First-principles data

the reaction MoCl5* + H* → MoCl4* + HCl* on Si-terminated tetragonal MoSi2(112) precovered with 7.3 H per nm², 1.24 nm² cell by optB88-vdW//rev-vdW-DF2 (remark: the same calculation in rev-vdW-DF2 missed its lab check on clean surfaces' barriers; the layer rearranges into a higher form than its reference, and a lower one may exist; it may split as it lands; the surface itself rearranges; the barrier may be too low, as DFT didn't follow the whole path; DFT didn't follow the whole path) → activation barrier from reactants adsorbed at infinite separation 1.91 eV